DFT results

PaTcO5 in C2/c was studied in r²SCAN, where its Pa 6d PDOS at EF (states/eV/Pa atom) equals 0.059, its Pa 5f PDOS at EF (states/eV/Pa atom) equals 0.13, its Tc 4d PDOS at EF (states/eV/Tc atom) equals 1.05 and its O 2p PDOS at EF (states/eV/O atom) equals 0.15.

Within r²SCAN shifted to the HSE06 gap, Rb3NpTi2O8 in P-3m1 is found to have a direct-transition absorption onset at α = 1 × 10⁴ cm⁻¹ of 3.57 eV, a theoretical optical absorption onset relative to Eg of 0.77 eV, a direct-transition absorption onset at α = 10 × 10⁴ cm⁻¹ of 4.80 eV, a coefficient of direct absorption for 589 nm light of 0.00 per μm and an ideal solar cell efficiency for a 0.5 μm thick absorber with direct absorption only of 1.6 %.

Within r²SCAN+U, Ag3FeV2O8 in C2/c is found to have an average Bader charge of Ag of 0.72 e, an average Bader charge of Fe of 2.00 e, an average Bader charge of V of 2.26 e and an average Bader charge of O of -1.09 e.

Ca4Ni4Si3 in Cmcm was studied in r²SCAN, where its real part ε1 of the complex permittivity for 633 nm light equals -3.2 and its ε2 at 633 nm equals 13.

Within r²SCAN, BiFeSe in Pbca is found to have a number of electrons in occupied 4p states per Se atom of 4.7 and a centre of gravity of the occupied Se 4p states with respect to the Fermi energy of -3.98 eV.

Within r²SCAN+rVV10, La2CuGaSe5 in Cmc21 is found to have a b-axis hole effective mass of 0.52 m_e, a mh* (∥ a) of 1.0 m_e and a m*h,∥c of 1.8 m_e.

Within r²SCAN+SOC, SrGeOS in Pbcm is found to have a spin splitting ΔEVB of 0.00 meV, a coefficient α of the SOC-induced valence-band spin splitting of 0.00 eV Å, a spin-orbit-induced spin splitting in the conduction band of 0.00 meV and a k-linear conduction-band spin-splitting coefficient of 0.00 eV Å.

double perovskite Sr2CrTaO6 was studied in r²SCAN+U, where its number of electrons in occupied 3d states per Cr atom equals 4.1, its Cr 3d-band center vs. VBM (occupied states) equals -2.49 eV, its number of electrons in occupied 5d states per Ta atom equals 2.4, its Ta 5d-band center vs. VBM (occupied states) equals -4.79 eV, its number of electrons in occupied 2p states per O atom equals 5.1 and its O 2p-band center vs. VBM (occupied states) equals -3.32 eV.

CuAlW2O8 in P2/c was studied in r²SCAN+SOC, where its spin splitting ΔEVB equals 0.00 meV, its coefficient α of the SOC-induced valence-band spin splitting equals 0.00 eV Å, its spin-orbit-induced spin splitting in the conduction band equals 0.00 meV and its k-linear conduction-band spin-splitting coefficient equals 0.00 eV Å.

Within r²SCAN, La6Al2O in Fm-3m is found to have a mean La Bader volume of 27.6 Å³, a mean Al Bader volume of 39.0 Å³ and a mean O Bader volume of 11.8 Å³.

Within r²SCAN, Cu6OF11 in P1 is found to have a hull distance of 42 meV atom⁻¹, a crystal binding energy relative to isolated atoms of 3.68 eV/atom and a mass density of 5.02 g/cm^3.

U2Fe3Si5 in Ibam was studied in r²SCAN, where its 11 component of the elastic stiffness tensor in Voigt notation equals 257 GPa, its 12 component of the elastic stiffness tensor in Voigt notation equals 87.0 GPa, its 13 component of the elastic stiffness tensor in Voigt notation equals 78.7 GPa, its 22 component of the elastic stiffness tensor in Voigt notation equals 233 GPa, its 23 component of the elastic stiffness tensor in Voigt notation equals 56.7 GPa and its 33 component of the elastic stiffness tensor in Voigt notation equals 226 GPa.

CuAl in P6/mmm was studied in r²SCAN, where its volume-normalized absorption cross section of a small nanosphere in water (400–700 nm) equals 17 μm²/μm³ and its volume-normalized absorption cross section of a small nanosphere in water (700–1350 nm) equals 3.9 μm²/μm³.

Within r²SCAN, HfCoNi2 in P4/mmm is found to have a lightness (L*) of 84, an a* value of -5, a b* value of 3 and a chroma C* of 6.

Within r²SCAN, Ti5Si2Te2 in Cmce is found to have a plasma frequency of 1.27 eV, a root mean square (RMS) electron velocity on the Fermi surface of 1.67 ×10⁵ m/s, a bulk resistivity × electron mean free path of 56.7 ×10⁻¹⁶ Ω m², a smallest principal plasma frequency of 1.13 eV, an ωp,max of 1.43 eV and a ρλ along the most favorable axis of 47.6 ×10⁻¹⁶ Ω m².

Ca2Te3O8 in P-1 was studied in r²SCAN, where its heat of formation equals -1.9 eV/atom.